At the r2SCAN meta-GGA level, Co3Fe (Pm-3m, #221) shows a cell volume per atom of 11.1 A^3/atom.
According to GGA-PBEsol, tau-AlMn (remark: doubtful: it includes the strain energy of another functional's geometry) has a formation energy of -0.22 eV/atom. As measured, AlMn (phase not stated) has a formation enthalpy of -43.4 kJ/mol.
According to MACE-MPA-0 (machine-learned potential), TaAlBa2O6 (P4/mmm, #123) has a wavenumber of the lowest-lying optical phonon at the Brillouin zone centre (negative if imaginary) of 56.84 1/cm.
According to DFT-LDA, GeSi2N4 (Pm, #6) (-2.4% biaxial strain in the (100) plane) has an average in-plane normal stress (+ tensile, − compressive) of -10.86 GPa.
At the PET-OMAD-S (machine-learned potential) level, Al4Ti3Nb (P4/mmm, #123) shows a formation energy of -0.39 eV/atom.
According to GGA-PBE, ordered Hf0.5Zr0.5O2 (P2_1, #4) (-1.6% biaxial strain in the (100) plane) has a cell volume per atom of 11.6 A^3/atom.
According to PBE+D3(BJ), ordered HfS0.5Se1.5 (P3m1, #156) (-1% biaxial strain in the (0001) plane) has a strain energy of 2.340 meV/atom and an average in-plane normal stress (+ tensile, − compressive) of -1.554 GPa.
According to RPBE, MnLaPS (P4/nmm, #129) has a mean density of states in a window of roughly ±0.2 eV centred on EF of 0.482 states/eV per atom, a spin polarization P close to the Fermi level of 0.99 % and a maximum spin magnetic moment on a single atom of 1.574 μB.
At the GGA-PBEsol level, Sn6O (P-31m, #162) (at 2 GPa) shows a cell volume per atom of 22.8 A^3/atom.
At the HSE06 hybrid DFT level, Si2N2O (Cmc2_1, #36) (+2% uniaxial strain along [100]) shows a computed Eg of 6.26 eV.
According to DFT-LDA, ordered WSnS2.5Te1.5 (P3m1, #156) (+1% biaxial strain in the (0001) plane, other dimensions held) has a mean density of states in a window of roughly ±0.4 eV centred on EF of 0.241 states/eV per atom.
At the GGA-PBE level, ordered In0.5Ga0.5N (P3m1, #156) shows a Debye temperature ΘD from the average sound velocity of 456.2 K.
According to PET-OMAD-S (machine-learned potential), layered MoLiO2 (R-3m, #166) has a cell volume per atom of 8.8 A^3/atom.
At the rSCAN level, Mg2ScSe3F (P-6m2, #187) (+3% biaxial strain in the (0001) plane) shows a strain energy of 18.15 meV/atom and an average in-plane normal stress (+ tensile, − compressive) of 5.082 GPa.
At the r2SCAN meta-GGA level, MnFeGe (P63/mmc) shows a computed Eg of 0.00 eV.
At the GGA-PBEsol level, FeCr2O4 (Fd-3m) shows a unit-cell edge length a of 8.270 Å, a D_calc of 5.257 g/cc, an average nearest-neighbor distance ⟨dNN⟩ of 1.957 Å, a shortest O nearest-neighbour distance of 1.947 Å and a maximum distance from O to its first-shell neighbors of 1.981 Å. As measured, FeCr2O4 (Fd-3m) has a = 8.38 Å (spinel) and a density of 5.086 g/cm³ (chromite).
According to GGA-PBE, ZrCaGe2Si2 (Imm2, #44) has a unit-cell edge length a of 3.783 Å, a unit cell dimension b of 3.817 Å, a unit cell dimension c of 16.91 Å, a D_calc of 4.526 g/cc and an average nearest-neighbor distance ⟨dNN⟩ of 2.592 Å.
According to r2SCAN meta-GGA, Zn6K2O7 (P4_2/mnm, #136) (+1.5% biaxial strain in the (100) plane, other dimensions held) has an average nearest-neighbor distance ⟨dNN⟩ of 2.053 Å, a shortest O nearest-neighbour distance of 1.878 Å and a maximum distance from O to its first-shell neighbors of 2.100 Å.
At the r2SCAN meta-GGA level, ordered PbSi1.5Ge0.5C2 (R3m, #160) (remark: doubtful: it includes the strain energy of another functional's geometry) shows a formation energy of 0.43 eV/atom.
According to MACE-MPA-0+D3(BJ) (machine-learned potential), PbSi2N4 (Imma, #74) has a cell volume per atom of 10.6 A^3/atom.
According to DFT-LDA, MnTiCa2O6 (P4/mmm, #123) (remark: not the ground state) has a maximum spin magnetic moment on a single atom of 2.500 μB.
According to r2SCAN meta-GGA, Au4PbSnP4 (Amm2) (-2.25% biaxial strain in the (001) plane) has a strain energy of 12.97 meV/atom and an average in-plane normal stress (+ tensile, − compressive) of -4.632 GPa.
At the r2SCAN meta-GGA level, InBAsSb (Pmm2, #25) shows a formation energy of 0.24 eV/atom.
According to DFT-LDA, cubic TiSrO3 (Pm-3m, #221) (-4.5% uniaxial strain along [111], other dimensions held) has a wavenumber of the lowest-lying optical phonon at the Brillouin zone centre (negative if imaginary) of 105.2 1/cm and an average electronic part of the relative permittivity of 6.341. In experiments on unstrained TiSrO3 (Pm-3m), the electronic permittivity is 6.1 (refractive index squared).
At the GGA-PBE level, B2 CoHf (Pm-3m) (remark: not the ground state) shows a magnetic moment of 0.00 μ_B/atom.
According to SevenNet-0 (machine-learned potential), HfSiO4 (F-43m) has a formation energy of -3.12 eV/atom. Experimentally, HfSiO4 (hafnon (zircon structure), I41/amd) has a formation enthalpy of -2050.6 kJ/mol (298 K, drop solution calorimetry).
At the DFT-LDA level, CuAgNi (I4mm, #107) (at 3 GPa) shows a mean density of states in a window of roughly ±0.2 eV centred on EF of 0.635 states/eV per atom and an average Fermi velocity of 4.381 10⁵ m/s.
According to r2SCAN meta-GGA, ordered In0.5Sc0.5N (P3m1, #156) (remark: doubtful) has a hole effective mass mh* harmonically averaged over directions of 0.573 m_0.
At the GGA-PBEsol level, AlInGe (P6_3/mmc, #194) shows a unit-cell edge length a of 4.346 Å, a unit cell dimension c of 8.085 Å, a D_calc of 5.384 g/cc, an average nearest-neighbor distance ⟨dNN⟩ of 2.747 Å, a shortest Ge nearest-neighbour distance of 2.509 Å and a maximum distance from Ge to its first-shell neighbors of 2.509 Å.
According to HSE06@PBE, ZnCs2S2 (Ibam, #72) (+4.5% biaxial strain in the (001) plane) has a computed Eg of 3.75 eV.
According to r2SCAN meta-GGA, Cu2ZnSnSe4 (Pmm2) has an energy relative to the ordered I-42m structure of 28.57 meV/atom.
At the GGA-PBE level, ilmenite-type LiTaO3 (R-3) shows a formation energy of -2.69 eV/atom. When LiTaO3 (hexagonal, R3c) is measured, the formation enthalpy is -1419.2 kJ/mol (298 K).